Compound, Symmetry, Case, Theory, Lowest optical phonon frequency at Γ (imaginary shown as negative) [1/cm]
GeBi4Te7, P-3m1, "-2.4% uniaxial deformation along [11-20], cell otherwise fixed", GFN1-xTB (tight binding), -147.6